DFT results

| Compound | System | Method | Remark | Result |
|---|---|---|---|---|
| a free-standing (001) film of 8 cation layers cut from polar orthorhombic (Pca21) HfO2 | polar axis c, with 1 × (F⁻ added on the positive face and O replaced by F on the negative face) per 26 Å² cell | r2SCAN+rVV10 | not checked against measurements | surface energy (mean of both faces, relative to the crystal and free HF and H2O at 0 K) 1.38 J m-2; relative energy ΔE with the bulk m-phase (P21/c) and isolated HF and H2O at 0 K as reference states 326.5 meV per cation; energy of the parent bulk crystal relative to the bulk monoclinic (P21/c) phase 44.8 meV per cation; E_vac at the face with positive polarisation charge referenced to E_vac at the face with negative polarisation charge -0.79 eV |
| m-Hf0.5Zr0.5O2 (-111) slab in vacuum (P21/c, 5 cation layers) | alternating Hf and Zr planes, +1.5% biaxial strain, clean surfaces | r2SCAN+rVV10 | not checked against measurements | surface energy (mean of both faces, relative to the equally strained crystal) 1.48 J m-2; total energy minus that of the strain-free bulk P21/c structure 437.1 meV per cation; excess energy of the equally strained parent bulk over the zero-strain bulk monoclinic polymorph (P21/c) 19.5 meV per cation; vacuum-level difference ΔE_vac between the two sides (absolute value) 0.01 eV |
| m-ZrO2 (111) slab in vacuum (P21/c, 5 cation layers) | after adsorption of 1 HF per 49 Å² on each of the two surfaces | PBEsol on r2SCAN+rVV10 geometries | not checked against measurements | surface energy (mean of both faces, relative to the crystal and free HF at 0 K) 0.62 J m-2; relative energy (references: bulk monoclinic P21/c and free HF, 0 K) 190.4 meV per cation; mean HF uptake energy per molecule, relative to the adsorbate-free film (negative if downhill) -2.053 eV |